DFT results

Formula; Space group; Theory; Result
La2CoFeO6 (lanthanum cobalt iron oxide); R-3; r2SCAN+U; "NN Co–O separation 1.93 Å; NN Fe–O separation 1.99 Å; NN La–O separation 2.43 Å"
ZnNiSnO4 (zinc nickel tin oxide); Imma; r2SCAN+U; "NN Zn–O separation 1.98 Å; NN Sn–O separation 2.03 Å; NN Ni–O separation 2.08 Å"
monoclinic aluminium niobate; C2/m; DFT (r2SCAN); "NN Nb–O separation 1.78 Å; NN Al–O separation 1.84 Å"
Sr3Ga3Ge2TaO14; P321; DFT (r2SCAN); "NN Ge–O separation 1.71 Å; NN Ga–O separation 1.83 Å; NN Ta–O separation 1.99 Å; NN Sr–O separation 2.51 Å"
In4Sn3O12; P-1; DFT (r2SCAN); "NN Sn–O separation 2.02 Å; NN In–O separation 2.08 Å"
GdMoO4F; P21/c; DFT (r2SCAN); "NN Mo–O separation 1.73 Å; NN Gd–F separation 2.26 Å"
layered perovskite Rb2MgF4; -; DFT (r2SCAN); "NN Mg–F separation 1.99 Å; NN Rb–F separation 2.85 Å"
Mg2HfO4; C2/m; DFT (r2SCAN); "NN Mg–O separation 1.96 Å; NN Hf–O separation 2.06 Å"
Na2HPO4·H2O; P-1; DFT (r2SCAN); "NN H–O separation 0.98 Å; NN P–O separation 1.52 Å; NN Na–O separation 2.31 Å"
TlLuS2 (thallium lutetium sulfide); R-3m; DFT (r2SCAN); "NN Lu–S separation 2.70 Å; NN Tl–S separation 3.23 Å"
Bi2W2O9; Pbcn; DFT (r2SCAN); "NN W–O separation 1.77 Å; NN Bi–O separation 2.18 Å"
CeSe2S; P2_1/m; r2SCAN+rVV10; "d_NN(Se–Se) 2.33 Å; NN Ce–S separation 2.78 Å"
PdSb2S4; P2_1/c; r2SCAN+rVV10; "NN Pd–S separation 2.33 Å; NN Sb–S separation 2.50 Å"
Ag3VSeS3; R3m; r2SCAN+rVV10; "NN V–S separation 2.23 Å; NN V–Se separation 2.41 Å; NN Ag–S separation 2.46 Å"
double perovskite Ba2MnReO6; -; DFT (r2SCAN); "NN Re–O separation 1.92 Å; NN Mn–O separation 2.16 Å; NN Ba–O separation 2.89 Å"
Sr2FePdO6 (strontium iron palladium oxide); R-3; r2SCAN+U; "NN Fe–O separation 1.97 Å; NN Pd–O separation 1.99 Å; NN Sr–O separation 2.54 Å"